amorphous HfO2 on an amorphous SiO2 substrate, Si atom (bonded to 3 O at 1.71 to 1.87 Å; 1.6 Å from the defect's centre; 2.1 Å into the amorphous SiO2 from the interface) at an O vacancy (charge -2; 3.1 Å into the amorphous SiO2 from the interface) in a stack by HSE06 ΔSCF (remark: atoms' shifts narrowly missed their lab check; one small model of the interface; the frozen core made Si's shifts 12% too large in test molecules) -> XPS binding-energy shift of Si 2p from the same atom's defect-free value -3.33 eV
reaction Al(CH3)2* + RuCl4* → Al(CH3)2Cl* + RuCl3* on the Al-terminated RuAl(100) surface by harmonic transition-state theory on RPBE//rev-vdW-DF2 -> log10(kf/s⁻¹) at 200 °C, per site at unit coverages 8.8, log10(kf/s⁻¹) at 300 °C, per site at unit coverages 9.5, log10(kf/s⁻¹) at 400 °C, per site at unit coverages 9.9